{"formula": "cubic AgSbF6", "sg": "Ia-3", "case": "p-type transport", "xc": "r2SCAN + spin-orbit coupling", "remark": "The holes are so heavy that they may hop rather than move in bands, which the calculation assumes", "highest power factor normalised by the relaxation time at room temperature [×10¹⁰ W/(m K² s)]": 5.4, "highest power factor normalised by the relaxation time at 600 K [×10¹⁰ W/(m K² s)]": 4.8, "highest power factor normalised by the relaxation time at 900 K [×10¹⁰ W/(m K² s)]": 4.1}
{"formula": "NASICON LiTi2P3O12", "case": "p-type transport", "xc": "r2SCAN + spin-orbit coupling", "highest power factor normalised by the relaxation time at room temperature [×10¹⁰ W/(m K² s)]": 7.3, "highest power factor normalised by the relaxation time at 600 K [×10¹⁰ W/(m K² s)]": 16, "highest power factor normalised by the relaxation time at 900 K [×10¹⁰ W/(m K² s)]": 20}
{"formula": "orthorhombic HfS3", "sg": "Cmcm", "case": "electrons as charge carriers", "xc": "HSE06 + spin-orbit coupling", "(PF/τ)_max (900 K, abs(S) ≥ 100 μV/K) [×10¹⁰ W/(m K² s)]": 29}
{"formula": "hexagonal MgK6O4", "sg": "P63mc", "case": "p-type transport", "xc": "HSE06 + spin-orbit coupling", "highest power factor normalised by the relaxation time at room temperature [×10¹⁰ W/(m K² s)]": 5.5, "highest power factor normalised by the relaxation time at 600 K [×10¹⁰ W/(m K² s)]": 7.2, "highest power factor normalised by the relaxation time at 900 K [×10¹⁰ W/(m K² s)]": 7.6}
{"formula": "monoclinic GaCuOS", "sg": "P21/c", "case": "electrons as charge carriers", "xc": "r2SCAN + spin-orbit coupling", "remark": "The undoped crystal's own electrons and holes change the coefficient by 10 μV/K or more up to 10¹⁸ per cm³ at 600 K and up to 10¹⁹ at 900 K, and the second set's often at heavier doping and lower temperature too. Those values hang on the gap, and on giving electrons and holes the same relaxation time. r2SCAN usually makes a gap too narrow. HSE06 gives these bands a gap of 1.33 eV", "highest power factor normalised by the relaxation time at room temperature [×10¹⁰ W/(m K² s)]": 1.6, "highest power factor normalised by the relaxation time at 600 K [×10¹⁰ W/(m K² s)]": 4.6, "highest power factor normalised by the relaxation time at 900 K [×10¹⁰ W/(m K² s)]": 8.4}
{"formula": "tetragonal In3AgP2Te2", "sg": "P-4m2", "case": "electrons as charge carriers", "xc": "r2SCAN + spin-orbit coupling", "remark": "The undoped crystal's own electrons and holes change the coefficient by 10 μV/K or more up to 10¹⁸ per cm³ at 600 K and up to 10¹⁹ at 900 K, and the second set's often at heavier doping and lower temperature too. Those values hang on the gap, and on giving electrons and holes the same relaxation time. r2SCAN usually makes a gap too narrow. HSE06 gives these bands a gap of 0.60 eV", "(PF/τ)_max (300 K, abs(S) ≥ 100 μV/K) [×10¹⁰ W/(m K² s)]": 0.84, "(PF/τ)_max (600 K, abs(S) ≥ 100 μV/K) [×10¹⁰ W/(m K² s)]": 2.4}
{"formula": "orthorhombic Y2Se2S", "sg": "Cmcm", "case": "p-type transport", "xc": "HSE06 + spin-orbit coupling", "highest power factor normalised by the relaxation time at room temperature [×10¹⁰ W/(m K² s)]": 3.5, "highest power factor normalised by the relaxation time at 600 K [×10¹⁰ W/(m K² s)]": 9.7, "highest power factor normalised by the relaxation time at 900 K [×10¹⁰ W/(m K² s)]": 18}
{"formula": "tetragonal Al2CuAsSe2", "sg": "I-4m2", "case": "electrons as charge carriers", "xc": "HSE06 + spin-orbit coupling", "(PF/τ)_max (300 K, abs(S) ≥ 100 μV/K) [×10¹⁰ W/(m K² s)]": 1.9, "(PF/τ)_max (600 K, abs(S) ≥ 100 μV/K) [×10¹⁰ W/(m K² s)]": 9.4, "(PF/τ)_max (900 K, abs(S) ≥ 100 μV/K) [×10¹⁰ W/(m K² s)]": 34}
{"formula": "monoclinic BaSb3", "sg": "C2/m", "case": "p-type transport", "xc": "HSE06 + spin-orbit coupling", "highest power factor normalised by the relaxation time at room temperature [×10¹⁰ W/(m K² s)]": 0.35, "highest power factor normalised by the relaxation time at 600 K [×10¹⁰ W/(m K² s)]": 1.1, "highest power factor normalised by the relaxation time at 900 K [×10¹⁰ W/(m K² s)]": 2.1}
{"formula": "rock-salt YSb", "case": "p-type transport", "xc": "HSE06 + spin-orbit coupling", "highest power factor normalised by the relaxation time at room temperature [×10¹⁰ W/(m K² s)]": 0.28, "highest power factor normalised by the relaxation time at 600 K [×10¹⁰ W/(m K² s)]": 1.1, "highest power factor normalised by the relaxation time at 900 K [×10¹⁰ W/(m K² s)]": 2.4}
{"formula": "monoclinic NaH4PO8S", "sg": "P21", "case": "electrons as charge carriers", "xc": "HSE06 + spin-orbit coupling", "highest power factor normalised by the relaxation time at room temperature [×10¹⁰ W/(m K² s)]": 3.0, "highest power factor normalised by the relaxation time at 600 K [×10¹⁰ W/(m K² s)]": 8.4, "highest power factor normalised by the relaxation time at 900 K [×10¹⁰ W/(m K² s)]": 15}
{"formula": "trigonal ZnCuYAs2", "sg": "P3m1", "case": "p-type transport", "xc": "r2SCAN + spin-orbit coupling", "remark": "The undoped crystal's own electrons and holes change the coefficient by 10 μV/K or more up to 10¹⁸ per cm³ at 300 K, up to 10¹⁹ at 600 K and up to 10²⁰ at 900 K, and the second set's often at heavier doping and lower temperature too. Those values hang on the gap, and on giving electrons and holes the same relaxation time. r2SCAN usually makes a gap too narrow. HSE06 gives these bands a gap of 0.37 eV", "highest power factor normalised by the relaxation time at room temperature [×10¹⁰ W/(m K² s)]": 5.8, "highest power factor normalised by the relaxation time at 600 K [×10¹⁰ W/(m K² s)]": 20, "highest power factor normalised by the relaxation time at 900 K [×10¹⁰ W/(m K² s)]": 40}
{"formula": "monoclinic AuTeI", "sg": "P21/c", "case": "electrons as charge carriers", "xc": "HSE06 + spin-orbit coupling", "highest power factor normalised by the relaxation time at room temperature [×10¹⁰ W/(m K² s)]": 23, "highest power factor normalised by the relaxation time at 600 K [×10¹⁰ W/(m K² s)]": 35, "highest power factor normalised by the relaxation time at 900 K [×10¹⁰ W/(m K² s)]": 38}
{"formula": "monoclinic CuBi3S5", "sg": "C2/m", "case": "electrons as charge carriers", "xc": "r2SCAN + spin-orbit coupling", "remark": "The undoped crystal's own electrons and holes change the coefficient by 10 μV/K or more up to 10¹⁹ per cm³ at 300 K, up to 10²⁰ at 600 K and up to 10²⁰ at 900 K, and the second set's often at heavier doping and lower temperature too. Those values hang on the gap, and on giving electrons and holes the same relaxation time. r2SCAN usually makes a gap too narrow. HSE06 gives these bands a gap of 0.38 eV", "(PF/τ)_max (900 K, abs(S) ≥ 100 μV/K) [×10¹⁰ W/(m K² s)]": 9.1}
{"formula": "triclinic Ba2As6O11", "sg": "P1", "case": "electrons as charge carriers", "xc": "HSE06 + spin-orbit coupling", "highest power factor normalised by the relaxation time at room temperature [×10¹⁰ W/(m K² s)]": 8.5, "highest power factor normalised by the relaxation time at 600 K [×10¹⁰ W/(m K² s)]": 11, "highest power factor normalised by the relaxation time at 900 K [×10¹⁰ W/(m K² s)]": 12}
{"formula": "monoclinic InYS3", "sg": "P21/m", "case": "electrons as charge carriers", "xc": "r2SCAN + spin-orbit coupling", "(PF/τ)_max (900 K, abs(S) ≥ 100 μV/K) [×10¹⁰ W/(m K² s)]": 23}